Computed values

crystal	system	method	remark	result
V_Ga-H complex near the interface of Al2SiO5 on GaN(0001)	distance from interface 1 3.5 Å, within GaN, (0001) Ga-face in contact with Al2SiO5	DFT-r2SCAN	one site in one model; the defect moves or rebonds away from this site; this method missed its lab check	nitrogen-hydrogen bond length, charge state +3 1.047 angstrom; harmonic ν(N-H) at charge state +3 2807 1/cm; anharmonic N-H stretch wavenumber, charge state +3 2321 1/cm; harmonic N–deuterium stretch wavenumber, q = +3 2051 1/cm; anharmonic N–D stretching-mode wavenumber (q = +3) 1807 1/cm
an N dangling bond (backed by two Si) with added H near the interface of Si3N4 on the polar faces of Al0.25Ga0.75N	2.8 Å into the amorphous Si3N4 from interface 1, the metal face, (0001), of Al0.25Ga0.75N against Si3N4	DFT-r2SCAN	one site in one model; this method missed its lab check	nitrogen-hydrogen bond length, charge state 0 1.029 angstrom; harmonic ν(N-H) at charge state 0 3180 1/cm; anharmonic N-H stretch wavenumber, charge state 0 2932 1/cm; harmonic N–deuterium stretch wavenumber, q = 0 2324 1/cm; anharmonic N–D stretching-mode wavenumber (q = 0) 2192 1/cm